With r2SCAN+rVV10, we obtain for tetragonal NaPb₂LaS₄ in I4/mmm, #139 (remark: without LO-TO splitting) a highest-frequency Γ mode without LO–TO splitting of 219 cm^-1.
Calculations on cubic SrF2 in Fm-3m with r²SCAN (remark: without LO-TO splitting) yield a highest-frequency Γ mode without LO–TO splitting of 288 cm^-1. As measured, it has a highest zone-centre phonon of 383 cm⁻¹ (fluorite, 300 K).
Calculations on rhombohedral Sr₆ScAl(BO₃)₆ in R-3, #148 with r²SCAN (remark: without LO-TO splitting) yield a highest-frequency Γ mode without LO–TO splitting of 1338 cm^-1.
With r2SCAN+U, we obtain for Ni2GeF8 in C2/m (remark: without LO-TO splitting) a highest-frequency Γ mode without LO–TO splitting of 656 cm^-1.
Calculations on rhombohedral La2NiMnO6 in R-3 with PBEsol+U (remark: without LO-TO splitting) yield a highest-frequency Γ mode without LO–TO splitting of 655 cm^-1.
With r²SCAN, we obtain for monoclinic Zr₄N₃ in C2/m, #12 (remark: without LO-TO splitting) a highest-frequency Γ mode without LO–TO splitting of 533 cm^-1.
Calculations on orthorhombic RbCuO₂ in Cmcm, #63 with r²SCAN (remark: without LO-TO splitting) yield a highest-frequency Γ mode without LO–TO splitting of 683 cm^-1.
With r²SCAN, we obtain for monoclinic NaSH in P2₁/m, #11 (remark: without LO-TO splitting) a highest-frequency Γ mode without LO–TO splitting of 2635 cm^-1.
Calculations on Cs3Bi in Fm-3m with r2SCAN+rVV10 (remark: without LO-TO splitting) yield a highest-frequency Γ mode without LO–TO splitting of 67 cm^-1.
Calculations on monoclinic SrGa₂O₄ in P2₁/c, #14 with r²SCAN (remark: without LO-TO splitting) yield a highest-frequency Γ mode without LO–TO splitting of 771 cm^-1.
Calculations on triclinic AgTeS in P1, #1 with r2SCAN+rVV10 (remark: without LO-TO splitting) yield a highest-frequency Γ mode without LO–TO splitting of 270 cm^-1.
With r²SCAN, we obtain for Ho2Ge2O7 in P41212 (remark: without LO-TO splitting) a highest-frequency Γ mode without LO–TO splitting of 892 cm^-1.
Calculations on CuPtWO6 in Pc with r²SCAN (remark: without LO-TO splitting) yield a highest-frequency Γ mode without LO–TO splitting of 873 cm^-1.
Calculations on K2LiAlP2 in Ibam with r²SCAN (remark: without LO-TO splitting) yield a highest-frequency Γ mode without LO–TO splitting of 421 cm^-1.
Calculations on trigonal SrMnPtO₆ in P312, #149 with r²SCAN (remark: without LO-TO splitting) yield a highest-frequency Γ mode without LO–TO splitting of 673 cm^-1.
With r²SCAN, we obtain for orthorhombic SrPdCd₂ in Cmcm, #63 (remark: without LO-TO splitting) a highest-frequency Γ mode without LO–TO splitting of 144 cm^-1.